Computed values

Within r²SCAN, AuFe₂Pt₆ (space group C2/m) is found to have a worst-axis resistivity scaling figure of merit ρ0 × λ of 17.1 ×10⁻¹⁶ Ω m² and a degree of transport spin polarisation of 51 %.
Fe₂Ir₅Ni₃ (space group C2/m) was studied in r²SCAN, where its worst-axis resistivity scaling figure of merit ρ0 × λ equals 19.4 ×10⁻¹⁶ Ω m².
Co₈LaP₅ (space group Pmmn) was studied in r²SCAN, where its worst-axis resistivity scaling figure of merit ρ0 × λ equals 431 ×10⁻¹⁶ Ω m².
CuRhZr₄ (space group Cmmm) was studied in r²SCAN, where its worst-axis resistivity scaling figure of merit ρ0 × λ equals 22.0 ×10⁻¹⁶ Ω m².
Within r²SCAN+rVV10, As₂La₆Se₃Si (space group C2/m) is found to have a worst-axis resistivity scaling figure of merit ρ0 × λ of 27.7 ×10⁻¹⁶ Ω m².
Zr6CON2 (space group R3) was studied in r²SCAN, where its worst-axis resistivity scaling figure of merit ρ0 × λ equals 26.2 ×10⁻¹⁶ Ω m².
Within r²SCAN+rVV10, AcCuSb₂ (space group P4/nmm) is found to have a worst-axis resistivity scaling figure of merit ρ0 × λ of 186 ×10⁻¹⁶ Ω m².
Within r²SCAN, Ca₃CuPd₈ (space group R3m) is found to have a worst-axis resistivity scaling figure of merit ρ0 × λ of 19.8 ×10⁻¹⁶ Ω m².
Within r²SCAN, GaSiSrZn₂ (space group I4mm) is found to have a worst-axis resistivity scaling figure of merit ρ0 × λ of 30.3 ×10⁻¹⁶ Ω m².
Within r²SCAN, AsCHfNb (space group P6̄m2) is found to have a worst-axis resistivity scaling figure of merit ρ0 × λ of 54.7 ×10⁻¹⁶ Ω m².
GeNbRu (space group Ima2) was studied in r²SCAN, where its worst-axis resistivity scaling figure of merit ρ0 × λ equals 59.6 ×10⁻¹⁶ Ω m².
MgCoSn (space group P4/nmm) was studied in r²SCAN, where its worst-axis resistivity scaling figure of merit ρ0 × λ equals 37.5 ×10⁻¹⁶ Ω m².
Al₂ScZn (space group P4/mmm) was studied in r²SCAN, where its worst-axis resistivity scaling figure of merit ρ0 × λ equals 14.4 ×10⁻¹⁶ Ω m².
BaCaZn₁₇ (space group R3m) was studied in r²SCAN, where its worst-axis resistivity scaling figure of merit ρ0 × λ equals 18.3 ×10⁻¹⁶ Ω m².
Within r²SCAN, Al₆Mn (space group Cmcm) is found to have a worst-axis resistivity scaling figure of merit ρ0 × λ of 28.3 ×10⁻¹⁶ Ω m².
BRh₃Sn (space group I4/mcm) was studied in r²SCAN, where its worst-axis resistivity scaling figure of merit ρ0 × λ equals 51.9 ×10⁻¹⁶ Ω m².
Within r²SCAN, AuBaGa₃ (space group I4mm) is found to have a worst-axis resistivity scaling figure of merit ρ0 × λ of 23.0 ×10⁻¹⁶ Ω m².
Ag₂MgRh (space group P4/mmm) was studied in r²SCAN, where its worst-axis resistivity scaling figure of merit ρ0 × λ equals 12.5 ×10⁻¹⁶ Ω m².
Within r²SCAN, In₉Ir₂Sr (space group P6/mmm) is found to have a worst-axis resistivity scaling figure of merit ρ0 × λ of 48.0 ×10⁻¹⁶ Ω m².
V3Ni2Rh3 (space group Pmmm) was studied in r²SCAN, where its worst-axis resistivity scaling figure of merit ρ0 × λ equals 21.3 ×10⁻¹⁶ Ω m².
Within r²SCAN+rVV10, Ca₆PdRh (space group C2/m) is found to have a worst-axis resistivity scaling figure of merit ρ0 × λ of 38.4 ×10⁻¹⁶ Ω m² and a degree of transport spin polarisation of -11 %.
AuBa₂Zn₂ (space group C2/m) was studied in r²SCAN, where its worst-axis resistivity scaling figure of merit ρ0 × λ equals 34.5 ×10⁻¹⁶ Ω m².
Within r²SCAN, Sr2Pd3Sn4 (space group Fmmm) is found to have a worst-axis resistivity scaling figure of merit ρ0 × λ of 22.0 ×10⁻¹⁶ Ω m².
GaMnSc (space group Imma) was studied in r²SCAN, where its worst-axis resistivity scaling figure of merit ρ0 × λ equals 16.0 ×10⁻¹⁶ Ω m².